Computed values

Calculations on AuCuAgSn (space group Ama2) with r2SCAN meta-GGA yield a V/N of 18 Å³ per atom.